DFT results

crystal & system & functional & lowest Wiberg bond order from Fe to the ligand's ring N & highest Wiberg bond order from Fe to the ligand's ring N & Wiberg bond order from Fe to hydroxide & lowest Wiberg bond order from Fe to water & highest Wiberg bond order from Fe to water \\
\hline
[Fe(C$_{2}$H$_{3}$N$_{3}$)$_{2}$(OH)(H$_{2}$O)$_{3}$]²⁺ dissolved in water & octahedral, sextet, ligand bound by 2 ring N, protonated at ring N ×2; ligand, in any protonation state: 1,2,4-triazole & ωB97M-V/SMD//B3LYP-D4 with no outer waters & 0.26 & 0.27 & 0.68 & 0.16 & 0.20 \\